When C15 KBi$_{2}$ is calculated with DFT-LDA, the incompressibility is 39 GPa.
When LaH$_{2}$Br (space group R$\bar{3}$m) is calculated with PBEsol+D3(BJ), the theoretical min. direct gap is 2.465 eV.
We ran optB88-vdW on PtSSe (space group I212121) (on the lattice of SnSSe) (remark: doubtful: it relaxed to a cell whose proportions differ from the given one's by over 8%) and found that its electronic density of states near the Fermi level (within about 0.2 eV) is 0.986 states/eV per atom.
When Pt16BiAs (space group C2/m) is calculated with r2SCAN meta-GGA, the volume per atom is 15.8 A^3/atom.
When HfMn$_{2}$Ga$_{5}$ (space group I4/mmm) (no spin) is calculated with DFT (PBEsol), the electronic density of states near the Fermi level (within about 0.4 eV) is 1.092 states/eV per atom and the E − E$_{FM}$ (FM-initialized reference) is 457.0 meV per Mn atom.
In the lab, unstrained SiC (phase not stated) shows an electron mass of 0.6 m_e (mean value). We ran r2SCAN meta-GGA on 21H-SiC (space group P3m1) (+2% biaxial strain in the (0001) plane, other dimensions held) and found that its electron band mass is 0.46 m_e.
When MgPd5Cd2 (space group I4/mmm) is calculated with GAM (remark: doubtful: it relaxed to a cell whose proportions differ from the given one's by over 8%), the ΔH$_{f}$ is -0.45 eV/atom.
When Ti$_{2}$WPt$_{3}$ (space group P3m1) (at 3 GPa) is calculated with r2SCAN meta-GGA (remark: doubtful), the volume per atom is 15.5 A^3/atom.
When VCo$_{2}$Si$_{3}$ (space group R3m) (+1% uniaxial strain along [0001]) is calculated with r2SCAN meta-GGA, the electronic density of states near the Fermi level (within about 0.2 eV) is 0.382 states/eV per atom.
We ran PET-OMat-S (machine-learned potential) on Ga$_{7}$N$_{2}$P$_{2}$Sb$_{3}$ (space group R3m) (remark: without LO-TO splitting) and found that its highest phonon wavenumber at q = 0 (without LO–TO splitting) is 562 cm^-1.
We ran evGW0@r²SCAN on ScAlTe3 (space group Cmc21) and found that its theoretical min. direct gap is 2.026 eV.
When parkerite-type Pd$_{3}$Bi$_{2}$Se$_{2}$ (+1.5% uniaxial strain along [001]) is calculated with r2SCAN meta-GGA, the volume per atom is 22.4 A^3/atom.